DFT results

MoI3 adsorbed on Mo(111) | r2SCAN+rVV10//rev-vdW-DF2 (remark: the same calculation in rev-vdW-DF2 missed its lab check on binding energies) | harmonic free energy of adsorption at 10 Pa (200 °C) -7.33 eV | harmonic free energy of adsorption at 10 Pa (300 °C) -7.03 eV | harmonic free energy of adsorption at 10 Pa (400 °C) -6.74 eV
cubic Al3Sc (scandium trialuminide) (Pm-3m, no. 221), freestanding 1.18 nm (111) film, slab of 5 atomic layers, ordered Cl adlayer (3.5 atoms/nm²) on the top surface | PBEsol on rescaled r2SCAN geometries (remark: this method missed its lab check on elements' work functions) | work function (mean of the top and bottom faces) 4.41 eV
TaSi2 (P6422), (10-12) surface, outer planes as cut: Ta/Ta/Si/Si at depths of 0.0/0.4/0.5/0.8 Å | rev-vdW-DF2 (remark: not checked against measurements; the surface reconstructs far from this termination) | surface energy (at mid-range chemical potentials) 2.92 J/m² | surface energy (Si-poor limit) 2.87 J/m² | surface energy (Si-rich limit) 2.96 J/m²
pristine CoSi2(111) terminated by a complete Si–Co–Si triple layer, reacted Cl2 (split into 2 × Cl (on Co and Si)), at a coverage of 0.91/nm² | r2SCAN on r2SCAN+rVV10 geometries (remark: other products may be lower) | work function with the adsorbate 5.13 eV
gaseous Lu(OH)3, name: trihydroxolutetium | ωB97M-V//ωB97X-D3(BJ) (remark: not checked against measurements) | vertical ionization energy 10.45 eV | adiabatic ionization energy 9.82 eV | vertical electron affinity 0.06 eV | adiabatic electron affinity 0.36 eV | anion vertical detachment energy 0.56 eV
M-phase (P21/c) HfO2 (-101) film with 8 layers of metal ions and vacuum on both sides, 3 NH3 adsorbed on each surface per 35 Å² cell | r2SCAN+rVV10 (remark: not checked against measurements; some molecules are loosely bound and turn easily; sensitive to the arrangement of H) | effective coordination number in cation layer 7 (counted from the face with the higher vacuum level) 6.8 | effective coordination number in cation layer 8 (counted from the face with the higher vacuum level) 6.5
amorphous InGaZnO_x (In/Ga/Zn molar ratio 2/2/1), O atom (bonded to 1 In and 2 Ga; 3.12 Å from the defect) at interstitial H (charge +1; as a hydroxyl; nearest metals Ga at 2.4 Å, In at 2.6 Å, In at 2.7 Å, In at 3.0 Å and Ga at 3.3 Å) | DFT-r2SCAN (remark: not checked against measurements; a learned potential made the glass; includes a lasting rearrangement of the glass; without the cell's charged background, about 0.2 eV higher per unit of positive charge; with the core hole its sign may differ) | initial-state O 1s binding-energy shift (relative to its element's mean in the defect-free film) 0.10 eV | initial-state O 1s binding-energy shift (relative to the same atom without the defect) -0.07 eV
GaAs (F-43m) with Mg on 3.12% of the Ga sites (6.9×10²⁰ cm⁻³), periodic array of neutral dopants, at the undoped r2SCAN lattice, no spin-orbit coupling | DFT-r2SCAN (remark: the same calculation in HSE06 missed its lab check) | calculated change in the band gap on doping (between the host-like band edges) 0.019 eV
OH-terminated β-Ga2O3(010) with 5.8 terminal OH/nm² plus 5.8 bridging OH/nm², reaction O-H* + AlMe2(OiPr) → O-AlMe(OiPr)* + CH4 (first ligand exchange), periodic surface cell, 1.37 nm² | transition-state theory on HSE06-D3(BJ)//r2SCAN+rVV10 (remark: r2SCAN+rVV10 missed its lab check on barriers) | log10 of the rate constant of crossing the barrier in s⁻¹ (from the adsorbed state, 100 °C) 3.4 | log10 of the rate constant of crossing the barrier in s⁻¹ (from the adsorbed state, 200 °C) 5.2 | log10 of the rate constant of crossing the barrier in s⁻¹ (from the adsorbed state, 300 °C) 6.4 | log10 of the rate constant of crossing the barrier in s⁻¹ (from the adsorbed state, 400 °C) 7.2
gas-phase reaction LaCp2(OSiMe3) → LaCp2 + OSiMe3 | a collision-limit estimate on CCSD(T)//PBE0-D3(BJ) (remark: not checked against measurements; a large T1 diagnostic) | log10 of an upper bound on the high-pressure rate constant in s⁻¹ (200 °C) -43.5 | log10 of an upper bound on the high-pressure rate constant in s⁻¹ (300 °C) -32.7 | log10 of an upper bound on the high-pressure rate constant in s⁻¹ (400 °C) -25.1
W(110) with 3.5×10¹⁴ cm⁻² F adsorbed on the terrace, etch step *WF4 + *F → WF5(g) (the W is an adatom, and takes F from the terrace), 1.13 nm^2 surface supercell | r2SCAN+rVV10 (remark: not checked against measurements; the open-shell product is less sure; the reference surface isn't in its lowest form; the surface rearranged as it relaxed) | overall barrier (largest rise from any state to a later one, desorption included) 5.08 eV
ferroelectric lithium niobate (R3c, no. 161), As interstitial (As(i)) | DD-RSH-CAM (remark: a lower state may be missing; an unsure finite-size correction; the guest may have taken a host atom's site; this method missed its lab check) | transition level above valence band (+5/+3) 3.75 eV | transition level below conduction band (+5/+3) 2.55 eV
(CH3)3CNH2 ligand loss from Ta((CH3)3CNH2)(NH2)* to give Ta(NH2)* and (CH3)3CNH2* on the N-terminated ε-TaN(10-11) surface | RPBE//rev-vdW-DF2 (remark: this method puts whole depositions too far uphill) | reaction energy (each species adsorbed separately) -0.03 eV
monoclinic (P21/c) HfO2 with La on 3.12% and Gd on 3.12% of cation sites and compensating vacancies on 1.56% of O sites, fully relaxed, single Hf30LaGdO63 SQS | r2SCAN+rVV10 | mean static permittivity (at fixed strain) 17.8 | lowest principal static permittivity (at fixed strain) 14.9 | middle principal static permittivity (at fixed strain) 18.7 | highest principal static permittivity (at fixed strain) 19.7
Si(111), with one H on each top Si atom, etch step (*Si)SiHCl2 + HCl(g) → *SiH + SiHCl3(g) (HCl breaking the last Si-Si back bond), 1.15 nm² cell | r2SCAN+rVV10 (remark: not checked against measurements) | adsorption energy before reaction (negative if bound) -0.21 eV | reaction energy (from the separated reactants to the separated products) -0.62 eV | reaction energy (from the separated reactants to the adsorbed products, before desorption) -0.86 eV | desorption energy of the gaseous product 0.24 eV
initially bare wurtzite ZnO(10-10), after replacing 1.5 O per nm² by S, reaction O(surface) + H2S(g) → S(surface) + H2O(g), 1.34 nm² cell | r2SCAN+rVV10 (remark: not checked against measurements) | mean reaction energy (from zero up to this coverage) -1.22 eV | mean reaction energy (from 0.7 per nm² up to this coverage) -1.22 eV